DFT results

| compound | case | functional | remark | result |
|---|---|---|---|---|
| monoclinic zirconium oxide | magnesium replacing zirconium next to niobium replacing zirconium (MgZr–NbZr), charge -2, spin 1/2, about C1 symmetry, nucleus: O with 3 Zr at 2.13 to 2.27 Å and 1 Nb at 2.19 Å, 2.19 Å from the atom with the most spin | PBEsol on HSE06 geometries | - | ¹⁷O isotropic hyperfine coupling constant 1.30 MHz; anisotropic ¹⁷O hyperfine coupling constant b (A∥ = a + 2b) -2.98 MHz; site spin magnetisation (Voronoi-cell integration) 0.031 electrons |
| unsupported (101) nanosheet comprising 6 cationic layers of t-Hf0.5Zr0.5O2 (P42/nmc) | indexed on a 3.6 × 3.6 × 5.2 Å cell, Hf and Zr in alternate planes, with 2 H2O taken up on each face, doped with 2 Gd for Hf and 1 O vacancy per 45 Å² cell, dopants in the second cation layer at the face with the higher vacuum level before doping | PBEsol on r2SCAN+rVV10 geometries | the same calculation in r2SCAN+rVV10 missed its lab check; includes a lasting rearrangement of the host; includes a move of the O vacancy to the surface | seg. energy w.r.t. mid-slab (favorable if negative) -0.089 eV per Gd |